Ni(111) with adsorbed N2 and no other surface species or termination layer, molecular adsorbate, areal density 1.20 nm⁻² by r2SCAN+rVV10 -> shortest bond from adsorbate N to surface Ni 1.81 Å, largest change in N-N bond length on adsorption 0.016 Å